DFT results

At the SCAN level, tantalum pentoxide in Cmmm (remark: doubtful: it includes the strain energy of another functional's geometry) shows a ΔEf of -3.08 eV atom⁻¹. In the lab, Ta2O5 (β, orthorhombic) shows a formation enthalpy of -2047.3 kJ/mol.
At the MACE-MPA-0 (machine-learned potential) level, ordered PtS1.4Se0.6 in P3m1 (P3m1 order with 30% unlike pairs) (remark: doubtful: it includes the strain energy of another functional's geometry) shows a ΔEf of -0.32 eV atom⁻¹.
According to MACE-MPA-0 (machine-learned potential), tin diselenide in I-42d (on the lattice of GeSe2) (remark: without LO-TO splitting) has a top zone-centre optical mode of 232 cm-1.
At the PBEsol level, H2Mg2SiO5 in Imm2 (+1% biaxial strain in the (001) plane) shows a calculated bandgap energy of 4.31 eV.